compound & system & theory & remark & result \\
\hline
the reaction CH3CCH2* → CH2CCH2* + H* on Al-terminated NiAl(100) & - & RPBE//rev-vdW-DF2 & not checked against measurements & energy change of the surface reaction, each species adsorbed on its own -0.32 eV \\
decomposition Si(CH₃)₂(CHCH₂)* → Si(CH₃)(CHCH₂)* + CH₃* on CuAl(001) in its η2 phase (Al/Cu-terminated, axes b < c < a) & - & r2SCAN+rVV10//rev-vdW-DF2 & not checked against measurements & energy change of the surface reaction, each species adsorbed on its own 0.26 eV \\
elementary step Rh(CH₂CHCH₂)₂* + O* → Rh(CH₂CHCH₂)(CH₂CHCH)* + OH* on Rh(100) & - & optB88-vdW//rev-vdW-DF2 & this method puts whole depositions too far uphill & energy change of the surface reaction, each species adsorbed on its own -0.27 eV \\
amorphous SiO2 with 4.1 F per nm² & etch step (*O)3SiF + CH3F(g) → (*O)2SiF2 + *OCH3 (CH3F breaking the Si-O back bond), at the Si that starts bonded to F at 1.56, O at 1.61, O at 1.62 and O at 1.64 Å, whose 1.61 Å bond breaks, 1.45 nm² cell & RPBE//r2SCAN+rVV10 & not checked against measurements; one patch of a glass that a learned potential made; one site of one small amorphous model; other bonds change too; the surface is metastable, as it has a lower form & energy of the product state with respect to the non-interacting reactants 1.49 eV \\
reaction SiN(CH3)2* + H* → HN(CH3)2* + Si* on Ni/Si-terminated NiSi(010) (axes b < a < c) & - & rev-vdW-DF2 & not checked against measurements & energy change of the surface reaction, each species adsorbed on its own 0.29 eV \\
Ge(110) with a monolayer of H (one on each outermost Ge atom) & etch step (*Ge)(*GeH)2Ge• + BCl3(g) → (*Ge)(*GeH)2GeCl + BCl2(g) (the dangling bond taking Cl from BCl3), 1.36 nm² surface cell & r2SCAN+rVV10 & not checked against measurements; the product is barely a minimum & energy of reaction from infinitely separated reactants to surface-bound products prior to desorption 0.94 eV; desorption energy E_des of the volatile product 0.28 eV \\
dissociation of adsorbed AlH(CH₃)₂ into Al(CH₃)₂* and H* on Al-terminated Al₃Ti(110) bearing 3.6 CH₃CH(CH₃)O per nm² & surface cell area 1.4 nm² & rev-vdW-DF2 & this method puts whole depositions too far uphill; the layer rearranges into a higher form than its reference, and a lower one may exist; an adsorbed state may be short-lived & energy change of the surface reaction, each species adsorbed on its own -0.79 eV \\
dissociation of adsorbed Si₃H₈ into SiH₃SiH₂SiH₂* and H* on Si-terminated TaSi₂(101̄2) bearing 7.9 CH₃ per nm² & surface cell area 1.53 nm² & optB88-vdW//rev-vdW-DF2 & not checked against measurements; the surface itself rearranges; the layer rearranges into a lower form than its reference; an adsorbed state may be short-lived; it may split as it lands; the layer rearranges into a higher form than its reference, and a lower one may exist; the layer has a lower arrangement that the search missed & energy change of the surface reaction, each species adsorbed on its own -0.27 eV \\
CH₃OH* dissociation to CH₃O* + H* on (CH₃)₃CN/Mo(321) with 3.0 (CH₃)₃CN species/nm² & surface cell area 1.67 nm² & optB88-vdW//rev-vdW-DF2 & not checked against measurements; the layer has a lower arrangement that the search missed; the search may have missed a lower arrangement of the layer & energy change of the surface reaction, each species adsorbed on its own -1.80 eV \\
the reaction CH3OH* → CH3O* + H* on Ru(0001) precovered with 3.1 Me-amd per nm² & 1.59 nm² cell, Me-amd: N,N'-dimethylacetamidinate & rev-vdW-DF2 & not checked against measurements & energy change of the surface reaction, each species adsorbed on its own -0.39 eV \\
SiIN(C(CH₃)(NCH(CH₃)₂))(CH(CH₃)₂)* → SiN(C(CH₃)(NCH(CH₃)₂))(CH(CH₃)₂)* + I* on the Co/Si-terminated CoSi₂(110) surface & - & rev-vdW-DF2 & not checked against measurements & energy change of the surface reaction, each species adsorbed on its own -0.97 eV \\
bare (010) surface of β-Ga₂O₃ & etch step HBr(g) → Br (on 2 Ga) + H (on 1 O) (HBr splitting its H-Br bond, starting over Ga and O), 1.37 nm² surface cell & HSE06-D3(BJ)//r2SCAN+rVV10 & not checked against measurements; the surface is metastable, as it has a lower form & energy of the product state with respect to the non-interacting reactants -2.85 eV; energy of the same dissociation from the separated reactants to its lowest product found, which may be bonded otherwise than in the equation -2.97 eV \\
(0001) surface of α-Al₂O₃, hydroxylated with 15.3 bridging OH per nm² & reaction O-H* + (O)2SiH2* → (O)3SiH* + H2 (later ligand exchange; following O-H* + SiH2Cl2 → O-SiH2Cl* + HCl and then O-H* + O-SiH2Cl* → (O)2SiH2* + HCl; the grafted Si is bonded to two O of the surface), 1.37 nm² supercell & rev-vdW-DF2//r2SCAN+rVV10 & not checked against measurements & E(separated products) − E(initial state) -0.24 eV; ΔEr to the adsorbed state, before desorption -0.31 eV; desorption energy of the gaseous byproduct 0.08 eV \\
reaction NiCp2* + H* → Ni(Cp)* + CpH* on Al-terminated Ni2Al3(10-11) & - & optB88-vdW//rev-vdW-DF2 & this method puts whole depositions too far uphill & energy change of the surface reaction, each species adsorbed on its own -2.99 eV \\
*RuCl₂ → *RuCl + *Cl on the Al/Ru-terminated RuAl(110) facet & - & RPBE//rev-vdW-DF2 & this method puts whole depositions too far uphill & energy change of the surface reaction, each species adsorbed on its own -0.36 eV \\
*CH₃CHCH₂ → *CH₃CCH₂ + *H on the Si/Ti-terminated Ti₅Si₃(0001) facet & - & RPBE//rev-vdW-DF2 & not checked against measurements; the program warned about an electronic state & energy change of the surface reaction, each species adsorbed on its own -0.87 eV \\